Calculated properties

At the DFT (PBEsol) level, interstitial Cu at the Σ13 (510)[001] symmetric tilt grain boundary in diamond-cubic Si (q = +1, boundary area per solute 1.51 nm²) (remark: not checked against measurements; no finite-size charge correction) shows a segregation energy from an interstitial site in bulk Si (negative if bound) (most stable site) of -0.39 eV.